Simulation summary

| Crystal | System | Theory | Remark | Result |
|---|---|---|---|---|
| amorphous InGaZnO_x (In/Ga/Zn molar ratio 5/1/6) | O atom (bonded to 1 In and 3 Zn at 1.98 to 2.09 Å), defect-free, melt-quenched sample 3 | r²SCAN | such values missed their lab check; a learned potential made the glass; the sign means little, as η is near 1 | ¹⁷O C_Q -2.27 MHz; quadrupolar asymmetry 0.96 |
| gaseous Zr(OH)3 | name: trihydroxozirconium | binary-encounter-Bethe (BEB) theory on Hartree-Fock orbitals with an ωB97M-V threshold | not checked against measurements; Hartree-Fock's electronic state may differ from DFT's | total ionisation cross section σ$_{ion}$ for 50 eV electrons 8.94 Å²; total ionisation cross section σ$_{ion}$ for 70 eV electrons 9.75 Å²; total ionisation cross section σ$_{ion}$ for 100 eV electrons 9.82 Å²; total ionisation cross section σ$_{ion}$ for 200 eV electrons 8.25 Å²; total ionisation cross section σ$_{ion}$ for 500 eV electrons 5.08 Å²; total ionisation cross section σ$_{ion}$ for 1000 eV electrons 3.14 Å² |
| amorphous InGaZnO_x (In/Ga/Zn molar ratio 2/1/2) | Zn atom (bonded to 4 O; 3.76 Å from the defect) at an O vacancy (charge 0; the missing O was bonded to 2 In and 2 Zn; nearest metals Zn at 1.6 Å, Zn at 1.7 Å, In at 1.9 Å, In at 2.6 Å and Ga at 3.4 Å) | HSE06 on r2SCAN geometries | such values missed their lab check; a learned potential made the glass | nuclear quadrupole coupling constant C_Q of ⁶⁷Zn 9.0 MHz |
| gas-phase reaction HfCpCl3 + Si(NH2)4 → Hf(NH2)CpCl2 + SiCl(NH2)3 | second reactant: a molecular model of an amino group; surface modeled: silicon nitride | r2SCAN-D4//ωB97X-D3(BJ) | not checked against measurements; the pair has a much lower bound form, so the molecule may stay on the site instead | ΔH$_{rxn}$ at 298 K 42.1 kJ mol⁻¹ |